First-principles data

Compound	Space group	System	Functional	Result
monoclinic Ga3AlGeO8	Cm, no. 8	-	PBEsol	lowest zone-center optical phonon frequency (negative if imaginary) 108.8 cm-1; mean electronic dielectric constant ε∞ 3.788; direction-averaged n(0) 1.946
tetragonal Ti2Zr2AsSb	I4mm, no. 107	-	PBEsol	lowest zone-center optical phonon frequency (negative if imaginary) 100.9 cm-1
As2Se3	P-3m1	+2.4% biaxial strain in the (0001) plane	HSE06+D3	lowest zone-center optical phonon frequency (negative if imaginary) -64.42 cm-1
trigonal calcium nitride	P-3m1, no. 164	-2.4% biaxial strain in the (10-10) plane	r²SCAN	lowest zone-center optical phonon frequency (negative if imaginary) 120.6 cm-1